Computed values

DFT (PBEsol) run on CdHg2Te3 in Pmm2 finished: E_f = -0.2 eV/atom
DFT (PBEsol) run on NiNb2Ge2 in C2/m, no. 12 finished: E_f = -0.5 eV/atom
DFT (PBEsol) run on AgCuAl2Se4 in Amm2 finished: E_f = -0.5 eV/atom
DFT (PBEsol) run on SnTa2O6 in C2/m, no. 12 finished: E_f = -2.5 eV/atom
PET-OMAD-S (machine-learned potential) run on ZnPb3SSe3 in Amm2, no. 38 finished: E_f = -0.5 eV/atom
OFR2 run on PdLaLi in P-62m, no. 189 (remark: doubtful: it includes the strain energy of another functional's geometry) finished: E_f = -0.5 eV/atom
r2SCAN+rVV10 run on Ta4VMn5 in P4/mmm finished: E_f = -0.2 eV/atom
PET-OMat-S (machine-learned potential) run on Pt2W in Cmcm, no. 63 finished: E_f = -0.3 eV/atom
PET-OMat-S+D3(BJ) (machine-learned potential) run on Au3Ba6As2P in Immm, no. 71 finished: E_f = -0.9 eV/atom
DFT-LDA run on InSbTe2 in P2_1/m, no. 11, two-dimensional crystal, 1L (remark: doubtful: it includes the strain energy of another functional's geometry) finished: E_f = 0.0 eV/atom
MS-PBEl run on Au3Ag2In2 in C2/m (remark: doubtful: it includes the strain energy of another functional's geometry) finished: E_f = -0.1 eV/atom
DFT-LDA run on NiCu3Te3Se in R3m, no. 160 (remark: doubtful: it includes the strain energy of another functional's geometry) finished: E_f = 0.0 eV/atom
DFT (PBEsol) run on NbLi2F6 in P-31m, no. 162 finished: E_f = -3.0 eV/atom
DFT (PBEsol) run on YSeO3F in P2_1/c, no. 14 finished: E_f = -2.5 eV/atom
rVV10 run on NbTaHf in I4mm, no. 107 (remark: doubtful: it includes the strain energy of another functional's geometry) finished: E_f = 0.1 eV/atom
rVV10 run on AgTa2F12 in P-1, no. 2 finished: E_f = -2.9 eV/atom
r2SCAN meta-GGA run on CrTi2Hf2N4 in Cm, no. 8 (remark: doubtful) finished: E_f = -1.5 eV/atom
HSE06 hybrid DFT run on MnLiRb2H6 in P-3m1, no. 164 finished: E_f = -0.2 eV/atom
mBEEF run on Ta2ScK3O9 in P-3m1, no. 164 (remark: doubtful: it includes the strain energy of another functional's geometry) finished: E_f = -2.6 eV/atom
DFT (PBEsol) run on Hf3Zr6N in Cmc21 finished: E_f = -0.4 eV/atom
PET-OMat-S (machine-learned potential) run on Ag4W4Zr3Hf in I4mm, no. 107 finished: E_f = 0.0 eV/atom
DFT (PBEsol) run on YMg5Ba4 in P4/mmm, no. 123 finished: E_f = -0.1 eV/atom
r2SCAN+D3(BJ)+SOC run on Pd3Ti3Ge2Si in P-62m, no. 189 (remark: doubtful: it includes the strain energy of another functional's geometry) finished: E_f = -0.8 eV/atom
HSE06 hybrid DFT run on Au2Pd6Zr in C2/m, no. 12 (remark: doubtful: it includes the strain energy of another functional's geometry) finished: E_f = -0.5 eV/atom